Ga-Zn-O in the amorphous phase (Ga:Zn at. ratio 2:1), Ga atom (with a share of the trapped electrons; neighbours O at 1.89, 1.91 and 1.95 Å; nearest metal Ga at 2.47 Å; 4.14 Å from the defect) at interstitial H (charge -1; as a hydroxyl; nearest metals Ga at 2.5 Å, Ga at 2.7 Å, Ga at 3.1 Å, Ga at 3.3 Å and Ga at 3.3 Å) / LAK ΔSCF on r2SCAN geometries (remark: not checked against measurements; a learned potential made the glass; metals trap two of the electrons; includes a lasting rearrangement of the glass; without the cell's charged background, about 0.2 eV higher per unit of positive charge) / Ga 2p chemical shift in binding energy, referenced to the average of all Ga sites in the defect-free film -0.02 eV
amorphous InGaZnO4 (cooled at 3 K/ps), Ga atom (with a share of the trapped electrons; neighbours O at 1.85, 1.93 and 2.03 Å; nearest metal Ga at 2.54 Å; 1.59 Å from the defect) at an O vacancy with one H 2.2 Å away (charge -1; as H on metal; the missing O was bonded to 2 Ga and 1 Zn; the metals nearest to the vacant site are Ga at 1.6 Å, Ga at 1.6 Å, Zn at 2.1 Å, Ga at 3.2 Å and Zn at 3.4 Å) / HSE06 ΔSCF on r2SCAN geometries (remark: not checked against measurements; a learned potential made the glass; metals trap two of the electrons, and in HSE06 such forms are almost never as stable as charge +1; without the cell's charged background, about 0.2 eV higher per unit of positive charge) / Ga 2p chemical shift in binding energy, referenced to the average of all Ga sites in the defect-free film -0.20 eV
In-Ga-O in the amorphous phase (In:Ga at. ratio 1:5), Ga atom (with a share of the trapped electrons; neighbours O at 1.87, 1.91 and 1.94 Å; nearest metal Ga at 2.47 Å; 1.45 Å from the defect) at an O vacancy (charge 0; the missing O was bonded to 3 Ga; nearest metals Ga at 1.4 Å, Ga at 1.7 Å, Ga at 2.1 Å, Ga at 3.1 Å and Ga at 3.6 Å) / HSE06 ΔSCF on r2SCAN geometries (remark: not checked against measurements; a learned potential made the glass) / Ga 2p chemical shift in binding energy, referenced to the average of all Ga sites in the defect-free film -0.04 eV